Task: estimate the r2SCAN result for hexagonal EuAuAs in P6₃/mmc.
Answer: color coordinate L* 73, colour parameter a* -4, CIE b* -1 and C* (CIELAB color) 4

Task: estimate the r2SCAN result for orthorhombic La₂Pd₃Al₉ in Cmcm.
Answer: color coordinate L* 80, colour parameter a* 0.00, CIE b* 0.00 and C* (CIELAB color) 0.00

Q: What does r2SCAN give for monoclinic CuAuTeSe₃ in P2₁/m?
A: The color coordinate L* is 73, the colour parameter a* is -1, the CIE b* is 2 and the C* (CIELAB color) is 2.

Q: What does r2SCAN give for Zr2TiC3 in P-3m1?
A: The color coordinate L* is 72, the colour parameter a* is 1, the CIE b* is 3 and the C* (CIELAB color) is 4.